LuGaO3 (Cm); PBEsol; ΔHf: -2.58 eV per atom
Ge5 P8 Si1 (Pm, no. 6); PET-OMat-S (machine-learned potential); average volume per atom: 23.3 A^3/atom
Bi1 O6 Pb2 Ta1 (P4/mmm, no. 123), pressurized to 9 GPa; SevenNet-0 (machine-learned potential); average volume per atom: 14.6 A^3/atom
Pb1 Sn1 Te2 (Pmma, no. 51), (001) in-plane biaxial strain of -1%; PBE; calculated band gap: 0.00 eV
Ba2SrTi3O9 (Cmmm), at 8 GPa; PBE; average volume per atom: 12.2 A^3/atom
TiIrSi2 (P21/m), +1% biaxial strain in the (001) plane; PBEsol; electronic DOS in a window of about ±0.2 eV centered on the Fermi energy: 0.522 states/eV per atom; strain energy Es: 2.090 meV/atom; mean in-plane stress (negative in compression): 2.580 GPa
Pt2Cu3 (P-3m1); r2SCAN (remark: without LO-TO splitting); top zone-centre optical mode: 252 cm-1
tantalum(IV) selenide, nanosheet, in-plane uniaxial ε = +2%, ⊥ shortest lattice translation; WC; electronic DOS in a window of about ±0.2 eV centered on the Fermi energy: 0.797 states/eV per atom; strain energy Es: 3.640 meV/atom; uniaxial stress (tension positive): 1.781 N/m
C3 Ge3 Pb1 Si5 (Cm, no. 8); LDA; calculated band gap: 0.00 eV
Mg3 Se1 Te2 (Imm2, no. 44); GLLB-SC (remark: doubtful); orientationally averaged effective hole mass (harmonic average): 0.825 mₑ
Cd1 Pb3 Se2 Te2 (R3m, no. 160); PBE; orientationally averaged effective hole mass (harmonic average): 0.322 mₑ
Ni1 Pt1 Ru2 (P4/mmm, no. 123), under uniaxial strain of +2.4% in the [100] direction; r2SCAN+rVV10; electronic DOS in a window of about ±0.2 eV centered on the Fermi energy: 1.527 states/eV per atom; avg. Fermi velocity vF: 3.309 10⁵ m/s
Ga1 In2 Se1 Te2 (P3m1, no. 156), -4.5% equibiaxial strain in (0001), other strain components zero; PET-OMAD-S (machine-learned potential); strain energy Es: 39.67 meV/atom; mean in-plane stress (negative in compression): -6.017 GPa
yttrium oxide chloride, nanosheet; r2SCAN; ionisation energy: 7.56 eV
Nb1 O5 Ta1 (I4mm, no. 107); PBE; ΔHf: -2.67 eV per atom
cubic double perovskite barium zinc tungstate; revPBE; calculated lowest direct band-gap energy E_dir: 3.141 eV